DFT results

Calculations on Nᵢ in 3C-SiC (3C polytype, charge +2, spin 1/2, about C2v symmetry, nucleus: Si with 4 C at 1.86 to 1.89 Å, 5.3 Å from the atom with the most spin, mean of 4 alike) with PBEsol on HSE06 geometries yield an atomic spin population (Voronoi partitioning) of 0.007 electrons. With PBEsol on HSE06 geometries, we obtain for Si_Hf–Oᵢ in baddeleyite-type HfO₂ (charge -1, spin 1/2, about C1 symmetry, nucleus: Hf with 7 O at 2.04 to 2.27 Å, 2.14 Å from the atom with the most spin) (remark: this charge is never the stable one) an atomic spin population (Voronoi partitioning) of -0.005 electrons. Calculations on Zn_Si in low quartz (SiO₂) (charge -1, spin 1/2, about C2 symmetry, nucleus: Si with 4 O at 1.58 to 1.63 Å, 1.58 Å from the atom with the most spin, mean of 2 alike) with DD-PBE0 on HSE06 geometries yield an atomic spin population (Voronoi partitioning) of -0.001 electrons. Calculations on Ge_Si–Siᵢ in diamond cubic Si (charge +1, spin 1/2, about Cs symmetry, nucleus: Si with 3 Si at 2.37 to 2.39 Å and 1 Ge at 2.42 Å, 2.8 Å from the atom with the most spin) with PBEsol on HSE06 geometries (remark: this charge is never the stable one) yield an atomic spin population (Voronoi partitioning) of 0.013 electrons. With HSE06, we obtain for P_N in beta-Si₃N₄ (P6₃/m) (charge +1, spin 1/2, on the N site with 3 Si at a mean 1.73 Å, about C3h symmetry, nucleus: P with 3 Si at 2.12 to 2.13 Å, part of the defect and with the most spin) (remark: this charge is never the stable one) an atomic spin population (Voronoi partitioning) of 0.640 electrons, a s-projected spin magnetization within the atom's PAW sphere of 0.019 electrons, an atomic p spin population ρp (PAW sphere) of 0.396 electrons and a Nd↑ − Nd↓ in the atom's PAW sphere of -0.003 electrons. With r2SCAN on HSE06 geometries, we obtain for V_Ga in zinc-blende GaAs (F-43m) (charge -2, spin 1/2, about C3v symmetry, nucleus: Ga with 4 As at 2.44 to 2.49 Å, 5.97 Å from the atom with the most spin, mean of 3 alike) (remark: sensitive to the k-mesh) an atomic spin population (Voronoi partitioning) of 0.015 electrons.